## Sr₂ZrSnO₆ (space group P4/m, #83)
PBEsol results
a-axis lattice constant: 5.710 Å
unit-cell parameter c: 4.157 Å
density: 5.896 g/cm3
mean nearest-neighbour (NN) spacing: 2.173 Å
minimum distance from Sn to its nearest neighbors: 2.052 Å
maximum first-shell bond length around tin: 2.079 Å